Simulation summary

Formula	Space group	System	Functional	Result
Si4Sn3Ge	P-43m	-	PET-OMAD-S (machine-learned potential)	arithmetic mean of the Voigt and Reuss shear moduli 32.07 GPa; VRH-averaged elastic modulus E 81.97 GPa; highest zone-center phonon frequency of the computed cell 357.4 1/cm; ΔH_mix relative to SiSn (F-43m) and SiGe (F-43m) 18.95 meV atom⁻¹; Hill-averaged Poisson ratio 0.278; estimated Vickers hardness (empirical correlation) 4.843 GPa
Ga4P2AsSb	P3m1	Si substituting for Sb, 1 in 4	DFT-PBE	lattice constant a 4.003 Å; c lattice constant 13.35 Å; mean distance between the dopant and its 4 nearest neighbours 2.400 Å; relative change in volume per atom -2.430 %